Calculations on an O vacancy with added F near the Al2O3/GaN(0001) interface (1.1 Å deep in a-Al2O3 on N-face GaN (000-1), interface 2) with r²SCAN (remark: one site in one model; the defect moves or rebonds away from this site; not checked against measurements) yield a F binding energy (positive if bound) relative to interstitial F 5.2 Å into amorphous Al2O3, Fermi level at mid-gap of GaN of 2.70 eV and an Eb (>0 bound) vs. interstitial F at 5.2 Å in a-Al2O3, EF = E_CBM(GaN) of 0.33 eV.